Within VASP (PBEsol), the Σ7(21-30) GB in Ti with co-segregated Ca and Ni is found to have a grain boundary energy of -0.323 J m-2, an energy of segregation of -0.955 eV per solute and an eGB of 1.33 Å. Within PBE, Mo Σ5(310) with two C is found to have a grain boundary energy of -0.744 J m-2, a solute embrittlement potency (EP) of 0.092 eV per solute, a segregation energy for the most loosely bound solute of -2.31 eV and an eGB of 0.435 Å.